formula & space group & theory & minimum first-shell coordination distance d$_{min}$ of Mg [angstrom] & longest Mg bond length in the first coordination shell [angstrom] \\
\hline
MgZnO2 & C2/m & DFT (r2SCAN) & 2.099 & 2.113 \\
monoclinic Mg$_{3}$Zn$_{3}$S$_{2}$Te$_{3}$Se & Cm & DFT (r2SCAN) & 2.494 & 2.787 \\
monoclinic Mg$_{2}$Hf$_{2}$AsP$_{3}$ & Pm & DFT (r2SCAN) & 2.667 & 2.721 \\
CaMg5Se6 & C2/m & DFT (r2SCAN) & 2.671 & 2.799 \\